PBEsol gives monoclinic As2 Ca1 O1 S3 (space group Cm) an electron effective mass m* of 0.44 m₀.
r2SCAN gives Be3CdZn2Se6 (space group P3m1) an electron effective mass m* of 0.21 m₀.
PBEsol predicts that monoclinic PbNb2O6 (lead niobate) (space group C2/m) has an electron effective mass m* of 0.94 m₀.
PBEsol predicts that rhombohedral Cd1 In2 O6 Sn1 (space group R-3) has an electron effective mass m* of 0.17 m₀.
MS-B86bl gives rhombohedral Cd5 Hg3 S8 (space group R3m) an electron effective mass m* of 0.08 m₀.
HISS+SOC gives monoclinic Ag1 In1 S3 Zn1 (space group Cm) an electron effective mass m* of 0.20 m₀.
r2SCAN+D3(BJ) gives triclinic Bi2 In2 O1 S5 (space group P1) an electron effective mass m* of 0.58 m₀.
HSE06 predicts that HgMg2S2Te (space group P3m1) has an electron effective mass m* of 0.12 m₀.